Computed values

Calculations on trigonal CdGa$_2$Ge$_2$Te$_2$Br$_2$ in P$\bar{3}$m1, trigonal with G0W0 with spin-orbit coupling yield a calculated VBM–CBM gap of 1.34 eV.
Calculations on tetragonal NdRuSi$_3$ in I4mm, tetragonal with DFT-r2SCAN yield a D$_{calc}$ of 6.21 g/cm3, an energy above the lowest-energy combination of other phases of 12 meV per atom and a D(E$_F$) of 0.34 per eV per atom.
With r2SCAN+rVV10, we obtain for SnI2 in Pnma a D$_{calc}$ of 5.34 g/cm3, an energy above the lowest-energy combination of other phases of 6 meV per atom and a cohesive energy of 2.64 eV atom⁻¹. In experiments on SnI2 (C2/m), the cohesive energy is 2.27 eV per atom (heats of formation). In experiments on SnI2 (monoclinic, C2/m), the density is 5285 kg/m³, or 5.285 g/cm³ (298 K).
Calculations on cubic Ba$_2$CaUO$_6$ in Fm$\bar{3}$m, cubic with DFT-r2SCAN yield a volume per atom of 16.5 Å^3/atom.